First-principles data

Q: What does r²SCAN+D3(BJ)-ATM give for In substituting for Ti (site 2 of 3) in Li2Ti6O13 (C2/m) (1 in 12) (remark: doubtful: it includes the strain energy of another functional's geometry)?
A: The ΔE_sub is 7.19 eV.

Task: estimate the DFT-r2SCAN result for Cr substituting for Cu in stannite Cu2ZnGeS4 (I-42m) (1 in 10).
Answer: ΔE_sub 0.38 eV

Q: What does DFT-r2SCAN give for a Se-for-O substitution (SeO) (site 7 of 8) in ZrSrP2O8 (P-1) (1-in-32 replacement) (remark: doubtful: the cell isn't fully relaxed)?
A: The ΔE_sub is 4.58 eV.

Task: estimate the DFT-r2SCAN result for a Mn-for-Ru substitution (MnRu) in RuOsP4 (P2/m) (1-in-8 replacement).
Answer: ΔE_sub 1.03 eV

Q: What does DFT-r2SCAN give for Mo substituting for Ru in B2 VRu (Pm-3m) (1 in 16)?
A: The ΔE_sub is -0.52 eV.

Q: What does DFT-r2SCAN give for a Zr-for-Sn substitution (ZrSn) in chalcopyrite zinc tin arsenide (1-in-8 replacement)?
A: The ΔE_sub is -0.73 eV.

Task: estimate the DFT-HSE06 result for a Sn-for-Ge substitution (SnGe) (8-fold site) in hafnium digermanide (C2/c) (1-in-20 replacement).
Answer: ΔE_sub 0.55 eV

Q: What does PET-OMAD-S (machine-learned potential) give for a Zn-for-Ge substitution (ZnGe) in PtCaGeSi2 (I4mm) (1-in-9 replacement)?
A: The ΔE_sub is 0.43 eV.